First-principles data

Within MACE-MPA-0+D3(BJ) (machine-learned potential), Ag$_2$CdSiS$_3$Se (space group Cm) is found to have a G$_{Hill}$ of 12.70 GPa, a Young's modulus (Voigt–Reuss–Hill average) of 35.28 GPa, a Hill-averaged Poisson ratio of 0.389, a longitudinal wave velocity of the polycrystalline aggregate of 3.805 km/s, a S-wave velocity of the polycrystalline material of 1.619 km/s and a Debye temperature derived from elastic moduli of 192.2 K.
Within PBEsol, a Ti$_3$TaW$_4$(100) slab (space group Cmm2) (d$_{slab}$ = 4.7 Å) is found to have a specific surface energy of 2.98 J m⁻².